DFT results

Calculations on a slab model of the monoclinic HfO2 (111) surface (P21/c, free-standing, 5 cation layers) (ε∥ = -3% (biaxial), no surface passivation) with r2SCAN+rVV10 (remark: not checked against measurements) yield a mean bond length of O bound to 2 cations (at the surface) of 1.99 Å, a mean Bader charge of O bound to 2 cations (at the surface) of -1.27 e, a mean bond length of O bound to 3 cations (at the surface) of 2.12 Å, a mean Bader charge of O bound to 3 cations (at the surface) of -1.33 e, a mean bond length of O bound to 4 cations (at the surface) of 2.18 Å and a mean Bader charge of O bound to 4 cations (at the surface) of -1.34 e.
Calculations on the reaction C3H8(g) → CH(CH3)2* + H* (dissociative adsorption; CH(CH3)2 goes to the Ga rest atom and H to the Ga adatom) at an adatom and the nearest rest atom (bare Ga and bare Ga) on bare GaN(0001)-2×2 surface with Ga adatoms (lateral cell area of 1.05 nm²) with RPBE//r2SCAN+rVV10 (remark: not checked against measurements) yield an adsorption energy before reaction (negative if bound) of 0.31 eV and a reaction energy (from the separated reactants to the product) of 0.79 eV.
With CCSD(T)//ωB97X-D3(BJ), we obtain for the gas-phase DEA reaction PFBr2 + e⁻ → PBr2 + F⁻ (remark: not checked against measurements) a thermochemical threshold energy at 0 K of 1.52 eV.
Calculations on an ordered monolayer of the phosphonic acid C4H11O3P (R-PO(OH)2 → RPO3H* + H*, R = butyl, H* on a surface anion) on adsorbate-free Cu2O(111) (packing density 3.23 molecules/nm², 1 per supercell) with rev-vdW-DF2 (remark: this kind of calculation missed its lab check; such changes were mostly too negative; a non-stoichiometric surface may be more stable; includes a rearrangement of the surface) yield a change in work function on coating (the step in the vacuum level, with no band bending) of -0.90 eV.
Calculations on a Ga atom (bonded to 4 O; 3.97 Å from the defect) at an O vacancy (charge +2; the missing O was bonded to 2 In and 2 Zn; nearest metals Zn at 1.7 Å, In at 2.6 Å, Ga at 3.0 Å, Zn at 3.1 Å and Zn at 3.2 Å) in non-crystalline In–Ga–Zn oxide with [In]:[Ga]:[Zn] = 1:1:2 with LAK on r2SCAN geometries (remark: such values missed their lab check; a learned potential made the glass; includes a lasting rearrangement of the glass; the sign means little, as η is near 1) yield a quadrupole coupling C_Q of ⁷¹Ga of 10.2 MHz.
Calculations on Pt/Pt(111), single adatom with RPBE (remark: the same calculation in r2SCAN+rVV10 missed its lab check on metal adatoms) yield an adsorption energy from the free atom (negative if bound) of -3.876 eV.
With r2SCAN+rVV10//rev-vdW-DF2, we obtain for Al(CH3CH(CH2)CH3)2Cl adsorbed on the Al-terminated Al3Ti(110) surface (remark: the same calculation in rev-vdW-DF2 missed its lab check; some starts fell apart, so it may be short-lived) an adsorption energy (negative if bound) of -1.57 eV and a formation energy (against Al(s), CH4(g), HCl(g) and H2(g)) of 3.04 eV.
Calculations on an O atom (bonded to 1 In, 1 Ga and 2 Zn; 3.68 Å from the defect) at an O vacancy (charge +2; the missing O was bonded to 1 In, 1 Ga and 2 Zn; nearest metals Zn at 1.8 Å, Zn at 1.8 Å, Ga at 2.7 Å, In at 3.0 Å and Zn at 3.0 Å) in amorphous InGaZnO4 (cooled at 3 K/ps) with DFT-r2SCAN (remark: not checked against measurements; a learned potential made the glass; includes a lasting rearrangement of the glass; without the cell's charged background, about 0.2 eV higher per unit of positive charge; with the core hole its sign may differ) yield an initial-state O 1s binding-energy shift (relative to its element's mean in the defect-free film) of 0.55 eV and an initial-state O 1s binding-energy shift (relative to the same atom without the defect) of 0.16 eV.